Simulation summary

## Cu3As in Pm-3m
DFT-HSE06 results
calculated band gap: 1.72 eV

## InGa5AlSb7 in R3m
r2SCAN0+SOC results
calculated band gap: 1.26 eV

## Ca2STe in R3m
DFT (LDA) results
calculated band gap: 2.24 eV

## VNbCaO6 in Cm
rSCAN results
calculated band gap: 2.80 eV